CH3C(O)NC_ads on nickel (111)
functional: rev-vdW-DF2
sum of net atomic Bader charges over the adsorbate: -0.63 e
ΔΦ (after minus before adsorption) at one adsorbate per 0.85 nm²: -0.64 eV
largest harmonic frequency of the adsorbed species: 3069 cm⁻¹

bare (0001) face of ruthenium, reaction MoO2Br2 → MoOBr2* + O*, 1.01 nm² supercell, gas pressure 10 Pa
functional: transition-state theory on optB88-vdW//r²SCAN+rVV10
remark: r2SCAN+rVV10 missed its lab check on sticking probabilities; a higher saddle may lie on the way; a lower path may exist; a structure isn't fully relaxed; other bonds change too; the adsorbed molecule has a nearly broken bond; the product can fall back, so it assumes a further step that takes 1 s; with estimated vibrations
base-10 logarithm of the per-site net rate in s⁻¹ at 150 °C, assuming no competing reactions: -3.7
base-10 logarithm of the per-site net rate in s⁻¹ at 250 °C, assuming no competing reactions: -2.4
base-10 logarithm of the per-site net rate in s⁻¹ at 350 °C, assuming no competing reactions: -1.9
base-10 logarithm of the per-site net rate in s⁻¹ at 450 °C, assuming no competing reactions: -1.6

InGaZnO4 (amorphous, low density, 4.75 g/cm³), O atom (bonded to 2 In and 1 Zn; 3.14 Å from the defect) at an O vacancy holding one H (charge +1; as H on metal; the missing O was bonded to 2 Ga and 1 Zn; nearest metals Zn at 2.0 Å, Ga at 2.5 Å, Ga at 3.3 Å, In at 3.6 Å and In at 3.7 Å)
functional: r²SCAN
remark: such values missed their lab check; a learned potential made the glass; includes a lasting rearrangement of the glass
¹⁷O quadrupole coupling constant (C_Q): 6.03 MHz
EFG asymmetry parameter η: 0.60

hydroxylated wurtzite ZnO(0001), with 5.6 bridging OH per nm², S atom (in C2H5S; bonded to C, and to Zn of the surface; accepting an H bond from O) of reacted EtSH (split into C2H5S (on Zn) and H (on O)), coverage 0.92 per nm²
functional: HSE06 ΔSCF on r²SCAN+rVV10 geometries
remark: its lab check passed, but had no case like this; the slab has an unscreened polarization field; the slab's own field lowers the top's lines by roughly 0.2 eV against the substrate's; other products may be lower
S 2p3/2 binding energy (referenced to the vacuum level of the adsorbate-free surface, calibrated to one measured line): 165.01 eV

the Σ41 (540)[001] symmetric tilt grain boundary in fcc Al
functional: r²SCAN
remark: not checked against measurements
separation energy: 1.82 J/m2

Cu in Fm-3m, one iodine atom captured by a single vacancy, I in 12-fold Cu coordination
functional: r²SCAN+rVV10 on rescaled r²SCAN geometries
remark: not checked against measurements; the small cell strains the interstitial, raising its energy
ZPE-uncorrected E_bind(I_i–vacancy) with attraction taken as positive: 4.78 eV
trapping energy of interstitial iodine at the vacancy (positive if trapping is favourable, including r2SCAN zero-point energy): 4.77 eV

bare Si(100) p(2×2) surface with tilted dimers, N atom (bonded to 2 C and Si, and to Si of the surface) of intact adsorbed SiH3(NMe2), θ = 0.85 nm⁻²
functional: r²SCAN+rVV10
remark: at best metastable, as a reacted form is lower
internuclear distance of the nitrogen-carbon bond: 1.49 Å
internuclear distance of the nitrogen-silicon bond: 1.88 Å
N–Si bond length to the surface: 1.94 Å
vertical distance above the highest heavy atom of the adsorbate-free surface: 1.5 Å

solid Ga2(C2H7N2)2(Me)4 (C2H7N2 has SMILES CN(C)[NH-]), molecular crystal, space group P-1, 1 formula unit per primitive cell
functional: rev-vdW-DF2
average gallium–carbon bond length: 1.977 Å
average gallium–nitrogen bond length: 2.043 Å
closest intermolecular C···H contact: 2.89 Å
min. intermol. C-C dist.: 3.48 Å
min. intermol. H-H dist.: 2.36 Å

gaseous SnMe2(iPr), name: isopropyldimethyltin
functional: ωB97M-V//ωB97X-D3(BJ)
energy change on structural relaxation of the cation after vertical ionization: -0.86 eV
energy of the relaxed anion relative to the anion at the neutral geometry: -0.58 eV

amorphous In-Ga-Zn oxide (In:Ga:Zn = 1:1:2), O atom (bonded to 1 In, 2 Ga and 1 Zn; to 1 In and 2 Ga without the defect; 3.02 Å from the defect) at interstitial H (charge -1; as H on metal; nearest metals Zn at 1.7 Å, In at 1.9 Å, Ga at 2.9 Å, Zn at 3.4 Å and Zn at 3.5 Å)
functional: HSE06 on r²SCAN geometries
remark: such values missed their lab check; a learned potential made the glass; usually not the lowest form at this charge
¹⁷O quadrupole coupling constant (C_Q): 3.48 MHz

amorphous oxide with a metal composition of In:Ga:Zn = 3:1:1, Ga atom (bonded to 4 O at 1.82 to 1.90 Å), melt-quench model no. 3, without defects
functional: HSE06 on r²SCAN geometries
remark: such values missed their lab check; a learned potential made the glass
⁷¹Ga C_Q: 30.9 MHz

C15 HfNi2, relaxed using the r2SCAN functional
functional: r²SCAN with spin–orbit coupling + Boltzmann transport with a constant mean free path
remark: the same calculation in r2SCAN missed its lab check; the mean Hall coefficient's sign depends on the scattering that is assumed
ordinary RH at 295 K (low-field limit, negative if electron-like): 2.69 ×10⁻¹⁰ m³/C